According to HSE, cubic CsK2P (Fm-3m) has a HSE06 hole effective mass along the lightest direction of 1.27 m0, a largest principal hole effective mass (HSE06) of 1.27 m0, a minimum same-k energy spacing between the topmost valence band and the next near the valence band maximum in HSE06 of 0.00 eV and an assured hole DOS mass mdh calculated with the HSE06 hybrid functional of 7.34 m0. At the HSE level, ScHS (P-6m2) (carriers: holes) shows a HSE06 hole effective mass along the lightest direction of 0.12 m0, a largest principal hole effective mass (HSE06) of 0.82 m0, an assured hole DOS mass mdh calculated with the HSE06 hybrid functional of 0.22 m0, a valence band complexity factor Nv*K* from HSE06 of 1.5, an assured hole Fermi surface complexity factor (HSE06) of 1.5 and a minimum same-k energy spacing between the topmost valence band and the next near the valence band maximum in HSE06 of 1.87 eV.